Computed values

At the HSE06 on r²SCAN geometries level, an O atom (bonded to 2 In and 1 Ga at 1.81 to 2.22 Å) in a-InGaZnO (In:Ga:Zn = 4:1:1) (melt-quench model no. 5, without defects) (remark: such values missed their lab check; a learned potential made the glass) shows a ¹⁷O quadrupolar coupling constant C_Q of 4.62 MHz.
According to r2SCAN, an O atom (bonded to 1 In and 2 Ga at 1.81 to 2.19 Å) in a-InGaZnO (In:Ga:Zn = 1:1:2) (melt-quench model no. 8, without defects) (remark: such values missed their lab check; a learned potential made the glass) has a ¹⁷O quadrupolar coupling constant C_Q of 5.64 MHz and a quadrupolar asymmetry parameter ηQ of 0.47.
At the HSE06 on r²SCAN geometries level, an O atom (bonded to 3 Ga; 2.91 Å from the defect) at an O vacancy holding one H (charge -1; as H on metal; the missing O was bonded to 1 In and 2 Ga; nearest metals In at 1.8 Å, Ga at 2.0 Å, Ga at 2.2 Å, Ga at 3.3 Å and Ga at 3.5 Å) in amorphous In-Ga oxide (In:Ga = 1:5) (remark: such values missed their lab check; a learned potential made the glass; metals trap two of the electrons, and in HSE06 such forms are almost never as stable as charge +1) shows a ¹⁷O quadrupolar coupling constant C_Q of 5.55 MHz.
At the LAK on r²SCAN geometries level, an O atom (bonded to 2 Ga and 1 Zn; 3.24 Å from the defect) at interstitial H (charge -1; as H on metal; nearest metals Zn at 1.7 Å, Zn at 1.7 Å, Ga at 2.6 Å, Ga at 3.0 Å and Zn at 3.4 Å) in amorphous Ga-Zn oxide (Ga:Zn = 1:1) (remark: such values missed their lab check; a learned potential made the glass; the structure isn't a minimum in HSE06; usually not the lowest form at this charge) shows a ¹⁷O quadrupolar coupling constant C_Q of 4.12 MHz.
At the HSE06 on r²SCAN geometries level, an O atom (bonded to 4 In at 2.06 to 2.25 Å) in amorphous In-Zn oxide (In:Zn = 2:1) (defect-free, quenched sample 4) (remark: such values missed their lab check; a learned potential made the glass; the sign means little, as η is near 1) shows a ¹⁷O quadrupolar coupling constant C_Q of 2.59 MHz.
According to HSE06 on r²SCAN geometries, an O atom (bonded to 4 In at 2.14 to 2.18 Å) in amorphous In-Ga-Zn oxide (In:Ga:Zn = 3:2:1) (defect-free, quenched sample 3) (remark: such values missed their lab check; a learned potential made the glass) has a ¹⁷O quadrupolar coupling constant C_Q of -2.72 MHz.
At the r2SCAN level, an O atom (bonded to 3 Ga and 1 Zn; to 1 In and 3 Ga without the defect; 2.65 Å from the defect) at interstitial H (charge -1; as H on metal; nearest metals Ga at 1.6 Å, In at 1.9 Å, Ga at 2.9 Å, In at 3.3 Å and Ga at 3.4 Å) in a-InGaZnO (In:Ga:Zn = 2:3:1) (remark: such values missed their lab check; a learned potential made the glass; usually not the lowest form at this charge; includes a lasting rearrangement of the glass; the sign means little, as η is near 1) shows a ¹⁷O quadrupolar coupling constant C_Q of -2.68 MHz and a quadrupolar asymmetry parameter ηQ of 0.99.
At the r2SCAN level, an O atom (bonded to 2 In and 1 Ga; 3.81 Å from the defect) at an O vacancy with one H 2.2 Å away (charge -1; as H on metal; the missing O was bonded to 1 Ga and 2 Zn; the metals nearest to the vacant site are Zn at 1.6 Å, Ga at 1.7 Å, Zn at 1.7 Å, Zn at 2.7 Å and Zn at 3.3 Å) in amorphous InGaZnO4 (remark: such values missed their lab check; a learned potential made the glass; it may ionize in a larger cell; metals trap two of the electrons, and in HSE06 such forms are almost never as stable as charge +1) shows a ¹⁷O quadrupolar coupling constant C_Q of 4.83 MHz and a quadrupolar asymmetry parameter ηQ of 0.50.
According to r2SCAN, an O atom (bonded to 1 Ga and 2 Zn at 1.81 to 1.94 Å) in amorphous In-Ga-Zn oxide (In:Ga:Zn = 1:3:6) (defect-free, quenched sample 6) (remark: such values missed their lab check; a learned potential made the glass) has a ¹⁷O quadrupolar coupling constant C_Q of 4.04 MHz and a quadrupolar asymmetry parameter ηQ of 0.36.
According to LAK on r²SCAN geometries, an O atom (bonded to 3 In and 1 Zn; to 3 In and 2 Zn without the defect; 3.27 Å from the defect) at interstitial H (charge -1; as H on metal; nearest metals Zn at 1.7 Å, In at 2.0 Å, Zn at 2.7 Å, In at 2.8 Å and Zn at 2.9 Å) in amorphous InZnO_x (In/Zn = 1/2) (remark: such values missed their lab check; a learned potential made the glass; usually not the lowest form at this charge; includes a lasting rearrangement of the glass) has a ¹⁷O quadrupolar coupling constant C_Q of 2.21 MHz.
According to r2SCAN, an O atom (bonded to 4 In; 2.47 Å from the defect) at an O vacancy holding one H (charge -1; as H on metal; the missing O was bonded to 3 In and 1 Ga; nearest metals Ga at 1.6 Å, In at 1.8 Å, In at 2.3 Å, In at 2.7 Å and In at 3.4 Å) in a-InGaZnO (In:Ga:Zn = 3:1:1) (remark: such values missed their lab check; a learned potential made the glass; metals trap two of the electrons, and in HSE06 such forms are almost never as stable as charge +1) has a ¹⁷O quadrupolar coupling constant C_Q of 2.81 MHz and a quadrupolar asymmetry parameter ηQ of 0.34.
According to r2SCAN, an O atom (of a hydroxyl; neighbours In at 2.14 Å (which has 6 O), In at 2.40 Å (5 O); H at 0.988 Å; 0.99 Å from the defect) at an O vacancy holding two H (charge +2; as one H on metal and a hydroxyl; the missing O was bonded to 2 In and 1 Ga; nearest metals Ga at 1.8 Å, In at 2.3 Å, In at 2.4 Å, Zn at 3.4 Å and Zn at 3.7 Å) in a-InGaZnO (In:Ga:Zn = 5:1:6) (remark: such values missed their lab check; a learned potential made the glass; the sign means little, as η is near 1) has a ¹⁷O quadrupolar coupling constant C_Q of 5.03 MHz and a quadrupolar asymmetry parameter ηQ of 0.82.
According to r2SCAN, an O atom (bonded to 1 In, 1 Ga and 1 Zn; 3.10 Å from the defect) at an O vacancy holding one H (charge -1; as H on metal; the missing O was bonded to 1 In, 1 Ga and 1 Zn; nearest metals Zn at 1.7 Å, Ga at 1.7 Å, In at 2.3 Å, In at 2.8 Å and Zn at 3.2 Å) in a-InGaZnO (In:Ga:Zn = 2:1:3) (remark: such values missed their lab check; a learned potential made the glass; it may ionize in a larger cell; metals trap two of the electrons, and in HSE06 such forms are almost never as stable as charge +1; the sign means little, as η is near 1) has a ¹⁷O quadrupolar coupling constant C_Q of 5.64 MHz and a quadrupolar asymmetry parameter ηQ of 0.94.
At the LAK on r²SCAN geometries level, an O atom (bonded to 2 In and 2 Zn; to 1 In and 2 Zn without the defect; 3.49 Å from the defect) at an O vacancy with one H 3.0 Å away (charge -1; as H on metal; the missing O was bonded to 1 Ga and 2 Zn; the metals nearest to the vacant site are Ga at 1.6 Å, Zn at 1.7 Å, Zn at 2.0 Å, Zn at 3.0 Å and Zn at 3.2 Å) in a-InGaZnO (In:Ga:Zn = 5:1:3) (remark: such values missed their lab check; a learned potential made the glass; it may ionize in a larger cell; metals trap two of the electrons, and in HSE06 such forms are almost never as stable as charge +1) shows a ¹⁷O quadrupolar coupling constant C_Q of -2.60 MHz.
At the LAK on r²SCAN geometries level, an O atom (bonded to 1 In and 2 Ga; 2.93 Å from the defect) at an O vacancy holding one H (charge -1; as H on metal; the missing O was bonded to 1 In and 2 Ga; nearest metals Ga at 1.6 Å, Ga at 1.6 Å, In at 2.3 Å, In at 3.4 Å and Ga at 3.6 Å) in amorphous InGaO_x (In/Ga = 1/1) (remark: such values missed their lab check; a learned potential made the glass; metals trap two of the electrons, and in HSE06 such forms are almost never as stable as charge +1) shows a ¹⁷O quadrupolar coupling constant C_Q of 4.60 MHz.
At the LAK on r²SCAN geometries level, an O atom (bonded to 4 In; 3.08 Å from the defect) at interstitial H (charge +1; as a hydroxyl; nearest metals In at 2.3 Å, In at 2.5 Å, In at 2.8 Å, In at 2.8 Å and In at 2.8 Å) in amorphous InGaO_x (In/Ga = 2/1) (remark: such values missed their lab check; a learned potential made the glass) shows a ¹⁷O quadrupolar coupling constant C_Q of 1.09 MHz.
At the HSE06 on r²SCAN geometries level, an O atom (bonded to 2 Ga and 1 Zn; 2.55 Å from the defect) at an O vacancy holding two H (charge 0; as two H on metals; the missing O was bonded to 2 Ga and 1 Zn; nearest metals Ga at 2.0 Å, Zn at 2.0 Å, Ga at 2.3 Å, Ga at 3.2 Å and Ga at 3.2 Å) in amorphous GaZnO_x (Ga/Zn = 2/1) (remark: such values missed their lab check; a learned potential made the glass) shows a ¹⁷O quadrupolar coupling constant C_Q of -5.21 MHz.
According to r2SCAN, an O atom (bonded to 1 In, 1 Ga and 1 Zn; 3.87 Å from the defect) at interstitial H (charge -1; as H on metal; nearest metals Zn at 1.6 Å, Ga at 2.2 Å, Ga at 2.6 Å, Ga at 3.0 Å and Zn at 3.1 Å) in a-InGaZnO (In:Ga:Zn = 1:1:4) (remark: such values missed their lab check; a learned potential made the glass; usually not the lowest form at this charge; includes a lasting rearrangement of the glass) has a ¹⁷O quadrupolar coupling constant C_Q of 4.46 MHz and a quadrupolar asymmetry parameter ηQ of 0.14.
According to HSE06 on r²SCAN geometries, an O atom (bonded to 2 In and 1 Zn; 3.68 Å from the defect) at interstitial H (charge -1; as a hydroxyl; nearest metals Zn at 2.3 Å, Zn at 2.5 Å, Zn at 2.7 Å, In at 2.7 Å and In at 2.7 Å) in amorphous InZnO_x (In/Zn = 1/3) (remark: such values missed their lab check; a learned potential made the glass; it may ionize in a larger cell; metals trap two of the electrons, and in HSE06 such forms are almost never as stable as charge +1) has a ¹⁷O quadrupolar coupling constant C_Q of 4.20 MHz.
According to HSE06 on r²SCAN geometries, an O atom (bonded to 1 In and 3 Ga; 2.41 Å from the defect) at interstitial H (charge +1; as a hydroxyl; nearest metals Ga at 2.4 Å, Ga at 2.5 Å, In at 2.5 Å, Ga at 2.6 Å and In at 2.8 Å) in amorphous In-Ga oxide (In:Ga = 1:2) (remark: such values missed their lab check; a learned potential made the glass) has a ¹⁷O quadrupolar coupling constant C_Q of 2.71 MHz.
According to LAK on r²SCAN geometries, an O atom (bonded to 1 Ga and 3 Zn; 3.88 Å from the defect) at interstitial H (charge +1; as a hydroxyl; nearest metals Zn at 2.4 Å, Zn at 2.4 Å, Zn at 2.4 Å, Ga at 2.6 Å and Zn at 2.8 Å) in amorphous GaZnO_x (Ga/Zn = 1/2) (remark: such values missed their lab check; a learned potential made the glass; includes a lasting rearrangement of the glass) has a ¹⁷O quadrupolar coupling constant C_Q of -3.43 MHz.
According to r2SCAN, an O atom (bonded to 4 In at 2.11 to 2.35 Å) in a-InGaZnO (In:Ga:Zn = 10:1:1) (melt-quench model no. 7, without defects) (remark: such values missed their lab check; a learned potential made the glass; the sign means little, as η is near 1) has a ¹⁷O quadrupolar coupling constant C_Q of -2.42 MHz and a quadrupolar asymmetry parameter ηQ of 0.96.
According to r2SCAN, an O atom (bonded to 3 Ga; 2.74 Å from the defect) at interstitial H (charge +1; as a hydroxyl; nearest metals Ga at 2.3 Å, Ga at 2.4 Å, Ga at 2.7 Å, Ga at 2.9 Å and Ga at 3.1 Å) in amorphous GaZnO_x (Ga/Zn = 5/1) (remark: such values missed their lab check; a learned potential made the glass) has a ¹⁷O quadrupolar coupling constant C_Q of 5.25 MHz and a quadrupolar asymmetry parameter ηQ of 0.39.
According to LAK on r²SCAN geometries, an O atom (bonded to 4 Zn; to 5 Zn without the defect; 3.05 Å from the defect) at interstitial H (charge -1; as a hydroxyl; nearest metals Zn at 2.4 Å, Zn at 2.6 Å, Zn at 2.7 Å, Zn at 2.7 Å and Zn at 2.7 Å) in amorphous GaZnO_x (Ga/Zn = 1/5) (remark: such values missed their lab check; a learned potential made the glass; metals trap two of the electrons, and in HSE06 such forms are almost never as stable as charge +1; includes a lasting rearrangement of the glass) has a ¹⁷O quadrupolar coupling constant C_Q of 2.58 MHz.
At the HSE06 on r²SCAN geometries level, an O atom (bonded to 1 In and 3 Zn at 1.94 to 2.06 Å) in amorphous In-Zn oxide (In:Zn = 1:5) (defect-free, quenched sample 4) (remark: such values missed their lab check; a learned potential made the glass) shows a ¹⁷O quadrupolar coupling constant C_Q of 1.61 MHz.
According to r2SCAN, an O atom (bonded to 1 Ga and 3 Zn; 3.38 Å from the defect) at interstitial H (charge -1; as H on metal; nearest metals Zn at 1.6 Å, Ga at 1.9 Å, Ga at 2.7 Å, Zn at 2.7 Å and Zn at 3.6 Å) in amorphous In-Ga-Zn oxide (In:Ga:Zn = 1:3:2) (remark: such values missed their lab check; a learned potential made the glass; usually not the lowest form at this charge) has a ¹⁷O quadrupolar coupling constant C_Q of -1.99 MHz and a quadrupolar asymmetry parameter ηQ of 0.67.
According to LAK on r²SCAN geometries, an O atom (bonded to 2 In and 1 Ga; 3.71 Å from the defect) at interstitial H (charge +1; as a hydroxyl; nearest metals Ga at 2.3 Å, Ga at 2.6 Å, In at 2.7 Å, Zn at 3.0 Å and Ga at 3.2 Å) in a-InGaZnO (In:Ga:Zn = 1:4:1) (remark: such values missed their lab check; a learned potential made the glass) has a ¹⁷O quadrupolar coupling constant C_Q of 4.38 MHz.
According to HSE06 on r²SCAN geometries, an O atom (bonded to 3 Ga; 2.58 Å from the defect) at an O vacancy with two H 2.2 and 4.7 Å away (charge +2; as one H on metal and a hydroxyl; the missing O was bonded to 2 In, 1 Ga and 1 Zn; the metals nearest to the vacant site are Zn at 2.0 Å, Ga at 2.1 Å, In at 2.5 Å, In at 2.9 Å and Ga at 3.2 Å) in amorphous In-Ga-Zn oxide (In:Ga:Zn = 1:2:1) (remark: such values missed their lab check; a learned potential made the glass) has a ¹⁷O quadrupolar coupling constant C_Q of 5.55 MHz.
At the r2SCAN level, an O atom (bonded to 3 In at 1.99 to 2.11 Å) in amorphous In2O3 (a-In2O3) (melt-quench model no. 7, without defects) (remark: such values missed their lab check; a learned potential made the glass) shows a ¹⁷O quadrupolar coupling constant C_Q of 5.64 MHz and a quadrupolar asymmetry parameter ηQ of 0.44.
At the HSE06 on r²SCAN geometries level, an O atom (bonded to 3 In and 1 Zn; 2.96 Å from the defect) at an O vacancy (charge +2; the missing O was bonded to 3 In and 1 Zn; nearest metals Zn at 1.3 Å, In at 2.3 Å, In at 2.4 Å, In at 2.9 Å and Zn at 3.2 Å) in amorphous InZnO_x (In/Zn = 5/1) (remark: such values missed their lab check; a learned potential made the glass; includes a lasting rearrangement of the glass) shows a ¹⁷O quadrupolar coupling constant C_Q of 4.89 MHz.
According to LAK on r²SCAN geometries, an O atom (bonded to 3 In and 1 Zn; to 2 In and 2 Zn without the defect; 3.58 Å from the defect) at an O vacancy with one H 4.2 Å away (charge +1; as H on metal; the missing O was bonded to 3 In and 1 Zn; the metals nearest to the vacant site are In at 2.0 Å, In at 2.3 Å, In at 2.5 Å, Zn at 2.6 Å and Zn at 2.6 Å) in amorphous InZnO_x (In/Zn = 1/1) (remark: such values missed their lab check; a learned potential made the glass) has a ¹⁷O quadrupolar coupling constant C_Q of -1.17 MHz.